| crystal | space group | case | theory | theoretical E$_{gap}$ [eV] |
|---|---|---|---|---|
| ordered In$_{0.2}$Ga$_{0.8}$P$_{0.4}$Sb$_{0.6}$ | R3m | (11-20) face, 8.4 Å thick layer | LDA | 0.79 |
| In$_{2}$GaPSb$_{2}$ | P3m1 | (11-20) face, 6.5 Å thick layer | HSE06 | 0.84 |